Calculated properties

r2SCAN+rVV10 on rescaled r2SCAN geometries predicts that the bound Cl–vacancy pair, with the vacancy on the Zr site, in zirconium silicide ZrSi₂ in #63 (Cl next to 3 Zr and 7 Si, host Si displaced off the lattice sites, including the vacancy's formation, Cl taken from Cl2 gas, removed Zr referred to the pure element) (remark: not checked against measurements) has an E_sol (no ZPE) of 5.14 eV and an energy of dissolution (r2SCAN ZPVE included) of 5.16 eV.

DFT (r2SCAN) predicts that a Zn atom (bonded to 3 O; to 4 O without the defect; 2.17 Å from the defect) at an O vacancy holding one H (charge +1; as H on metal; the missing O was bonded to 1 Ga and 3 Zn; nearest metals Zn at 1.8 Å, Zn at 1.8 Å, Zn at 2.2 Å, Ga at 2.7 Å and Zn at 3.3 Å) in amorphous 1:1:2 indium-gallium-zinc oxide (remark: such values missed their lab check; a learned potential made the glass) has a ⁶⁷Zn NQCC (C_Q) of 45.2 MHz and a η_Q of 0.50.

LAK on r2SCAN geometries predicts that an O atom (bonded to 3 In and 1 Zn; to 3 In and 2 Zn without the defect; 3.13 Å from the defect) at an O vacancy (charge 0; the missing O was bonded to 2 In and 2 Zn; nearest metals Zn at 2.1 Å, Zn at 2.2 Å, In at 2.3 Å, In at 2.6 Å and Zn at 3.3 Å) in In-Zn-O in the amorphous phase (In:Zn at. ratio 1:2) (remark: such values missed their lab check; a learned potential made the glass) has a NQCC C_Q for ¹⁷O of -1.47 MHz.

r2SCAN+rVV10 predicts that a C atom (in a molecule with no bond to the surface; bonded to H and 2 N; C-N 1.33 to 1.35 Å) of intact adsorbed 1,2,4-triazole on hydroxyl-terminated α-Al₂O₃(0001) at a bridging OH coverage of 15.3 nm⁻² (coverage 0.73 per nm²) has a length of the C–H bond of 1.08 Å and a z − z(top heavy atom of the adsorbate-free surface) of 3.9 Å.

rev-vdW-DF2 predicts that solid Ru(C17H29)(CO)2H (C17H29 has SMILES CC(C)c1c[c-](C(C)C)c(C(C)C)c1C(C)C) (molecular crystal, space group C2/c, 4 formula units per primitive cell, an ordered model of a disordered crystal) (remark: this method missed its lab check on differences between like compounds; this functional's sublimation energies depend on the pseudopotentials) has a sublimation energy excluding zero-point and thermal contributions of 119.8 kJ/mol, a Δ_subH at 298 K of 115.3 kJ/mol, an energy cost of breaking up the lattice into free molecules without geometry relaxation of 127.6 kJ/mol and an energy of the gas-phase optimised molecule relative to the isolated molecule in its crystal conformation of -7.8 kJ/mol.

r2SCAN with HSE06 band edges predicts that the Ce_Mg defect in ordered Mg₀.₅Zn₀.₅O in #26 (an ordered alloy) (remark: less sure for a partly filled d or f shell; an unsure finite-size correction; the host's gap may be too narrow; not checked against measurements) has a transition level ε(2+/1+) measured from the VBM of 2.10 eV and a transition level ε(2+/1+) measured down from the CBM of 1.77 eV.

optB88-vdW//rev-vdW-DF2 gives CO* elimination from Ir(acac)(CO)₂* to Ir(acac)(CO)* on Ir(111) precovered by 15.5 Zn per nm² (1.61 nm² cell, acac: acetylacetonate) (remark: the same calculation in rev-vdW-DF2 missed its lab check on clean surfaces' barriers) an activation barrier relative to the adsorbed reactant of 1.21 eV and an E_a,app (from the gas-phase reactant) of 0.12 eV.

HISS predicts that Au on Sn's site in rutile SnO2 in P42/mnm (net spin 0 μB at charge +1 and 1 μB at charge 0) (remark: such values missed their lab check) has a structural relaxation energy of the q = +1 state from the atomic positions of the q = 0 state of 1.28 eV, a Huang–Rhys factor for lattice relaxation after the charge-state change 0 → +1, evaluated in charge state +1 of 21, an effective vibrational quantum ħΩ at charge +1 along the generalized coordinate Q between charge states +1 and 0 of 57 meV, a structural relaxation energy of the q = 0 state from the atomic positions of the q = +1 state of 1.32 eV, a Huang–Rhys factor for lattice relaxation after the charge-state change +1 → 0, evaluated in charge state 0 of 25 and an effective vibrational quantum ħΩ at charge 0 along the generalized coordinate Q between charge states +1 and 0 of 49 meV.